{"compound": "GaLiS2", "space_group": "P-4m2, No. 115", "method": "RPA@r²SCAN", "remark": "doubtful: it includes the strain energy of another functional's geometry", "ΔE vs. I-42d order [meV atom⁻¹]": 17.52}
{"compound": "ZnGeP2", "space_group": "Aem2", "method": "sX-LDA", "remark": "doubtful: it includes the strain energy of another functional's geometry", "ΔE vs. I-42d order [meV atom⁻¹]": 37.00}
{"compound": "ordered Mg0.5Hg0.5Te", "space_group": "Pmn21, No. 31", "method": "SevenNet-0 (machine-learned potential)", "ΔE vs. I-42d order [meV atom⁻¹]": -7.921}
{"compound": "ordered Cd0.5Zn0.5Te", "space_group": "Aem2, No. 39", "method": "vdW-DF-C09", "remark": "doubtful: it includes the strain energy of another functional's geometry", "ΔE vs. I-42d order [meV atom⁻¹]": 2.545}
{"compound": "AlAgTe2", "space_group": "Amm2, No. 38", "method": "WC", "remark": "doubtful: it includes the strain energy of another functional's geometry", "ΔE vs. I-42d order [meV atom⁻¹]": 105.7}
{"compound": "Ga2GeTe", "space_group": "Fdd2", "system": "I-4 order", "method": "MACE-MPA-0 (machine-learned potential)", "ΔE vs. I-42d order [meV atom⁻¹]": 0.000}
{"compound": "ordered AlP0.5Sb0.5", "space_group": "Ama2, No. 40", "method": "DFT (PBEsol)", "ΔE vs. I-42d order [meV atom⁻¹]": 27.42}
{"compound": "BiGaPt2Hf2", "space_group": "Pmn21, No. 31", "method": "LC-ωPBE", "remark": "doubtful: it includes the strain energy of another functional's geometry", "ΔE vs. I-42d order [meV atom⁻¹]": 102.4}
{"compound": "AlCo2Ta2As", "space_group": "Pmm2, No. 25", "method": "MACE-MPA-0 (machine-learned potential)", "ΔE vs. I-42d order [meV atom⁻¹]": -6.038}
{"compound": "ordered AlP0.5As0.5", "space_group": "R3m, No. 160", "method": "DFT (r2SCAN)", "ΔE vs. I-42d order [meV atom⁻¹]": 5.197}
{"compound": "GaAlBi2", "space_group": "Ama2", "method": "DFT (PBEsol)", "ΔE vs. I-42d order [meV atom⁻¹]": -0.809}
{"compound": "CuAsN2", "space_group": "P1, No. 1", "method": "rev-vdW-DF2", "remark": "doubtful: it includes the strain energy of another functional's geometry", "ΔE vs. I-42d order [meV atom⁻¹]": 135.0}
{"compound": "AgZnTe2", "space_group": "Cm", "method": "DFT (r2SCAN)", "remark": "doubtful: it includes the strain energy of another functional's geometry", "ΔE vs. I-42d order [meV atom⁻¹]": -12.90}
{"compound": "CdSnP2", "space_group": "P-4m2", "method": "DFT (r2SCAN)", "ΔE vs. I-42d order [meV atom⁻¹]": 24.74}
{"compound": "AlLiO2", "space_group": "Cm, No. 8", "method": "hybrid DFT (HSE06)", "ΔE vs. I-42d order [meV atom⁻¹]": 103.7}
{"compound": "GaCuO2", "space_group": "Pm, No. 6", "method": "DFT (r2SCAN)", "remark": "doubtful: it includes the strain energy of another functional's geometry", "ΔE vs. I-42d order [meV atom⁻¹]": 92.33}